{"compound": "ScTe2 (0001) surface", "space_group": "P-3m1, no. 164", "method": "LDA", "work function Φ [eV]": 5.74}
{"compound": "Pt3NiSi (001) surface", "space_group": "Pmma, no. 51", "method": "r2SCAN", "work function Φ [eV]": 5.48}
{"compound": "RuMo3 (110) surface", "space_group": "Pm-3n, no. 223", "method": "r2SCAN", "work function Φ [eV]": 4.36}
{"compound": "Ti2GaO", "space_group": "P63/mmc", "system": "(21-30) surface", "method": "r2SCAN", "work function Φ [eV]": 3.42}
{"compound": "TaNb", "space_group": "P42/mmc", "system": "(212) surface", "method": "r2SCAN", "work function Φ [eV]": 3.77}
{"compound": "InAu2Te6 (0001) surface", "space_group": "P-31m, no. 162", "method": "r2SCAN", "work function Φ [eV]": 5.08}
{"compound": "SnFeNb (100) surface", "space_group": "F-43m, no. 216", "method": "r2SCAN", "work function Φ [eV]": 3.66}
{"compound": "OsSc2 (310) surface", "space_group": "I4/mcm, no. 140", "method": "r2SCAN", "work function Φ [eV]": 3.19}
{"compound": "AuCs2H2 (310) surface", "space_group": "Cmce, no. 64", "method": "r²SCAN+rVV10", "work function Φ [eV]": 1.84}
{"compound": "Sc6Cs2S9 (0001) surface", "space_group": "P-31m, no. 162", "method": "r²SCAN+rVV10", "work function Φ [eV]": 1.55}
{"compound": "SmRuGe", "space_group": "P4/nmm", "system": "(001) surface", "method": "r2SCAN", "work function Φ [eV]": 2.43}
{"compound": "Au2AgZr6 (001) surface", "space_group": "Fmmm, no. 69", "method": "r2SCAN", "work function Φ [eV]": 4.31}
{"compound": "NbLaO3 (011) surface", "space_group": "Pnma, no. 62", "method": "r2SCAN", "work function Φ [eV]": 2.54}
{"compound": "Mn4SiB4", "space_group": "Immm", "system": "(071) surface", "method": "r2SCAN", "work function Φ [eV]": 4.56}
{"compound": "NiLaC2 (100) surface", "space_group": "Amm2, no. 38", "system": "NM calculation", "method": "r2SCAN", "work function Φ [eV]": 2.47}
{"compound": "D03 WTa3 (331) surface", "space_group": "Fm-3m, no. 225", "method": "r2SCAN", "work function Φ [eV]": 4.32}
{"compound": "HfScN2 (001) surface", "space_group": "I4_1/amd, no. 141", "method": "r2SCAN", "work function Φ [eV]": 1.96}
{"compound": "BaIrAs3", "space_group": "I4mm", "system": "(100) surface", "method": "r2SCAN", "work function Φ [eV]": 3.64}
{"compound": "MnHfSi (013) surface", "space_group": "Pnma, no. 62", "method": "r2SCAN", "work function Φ [eV]": 4.09}
{"compound": "W2TaB2 (211) surface", "space_group": "P4/mbm, no. 127", "method": "r2SCAN", "work function Φ [eV]": 4.33}
{"compound": "Zr4Hf2Tl3N4 (0001) surface", "space_group": "P-6m2, no. 187", "method": "r2SCAN", "work function Φ [eV]": 4.21}
{"compound": "As3Se2 (01-15) surface", "space_group": "R-3m, no. 166", "method": "vdW-DF-cx", "work function Φ [eV]": 4.89}
{"compound": "IrFeTa6 (221) surface", "space_group": "Pm-3, no. 200", "method": "r2SCAN", "work function Φ [eV]": 3.82}
{"compound": "Sn2Pd (331) surface", "space_group": "Fm-3m, no. 225", "method": "r2SCAN", "work function Φ [eV]": 4.39}